Simulation summary

crystal	functional	remark	log10 of the forward rate constant in s⁻¹ at 200 °C	log10 of the forward rate constant in s⁻¹ at 300 °C	log10 of the forward rate constant in s⁻¹ at 400 °C	common logarithm of the rate constant of the back reaction in s⁻¹ per site, at 300 °C and unit coverages
the reaction HCO* → CO* + H* on Al/Ir-terminated IrAl(110)	harmonic transition-state theory on optB88-vdW//rev-vdW-DF2	the same calculation in rev-vdW-DF2 missed its lab check on barriers	5.2	6.6	7.7	-4.7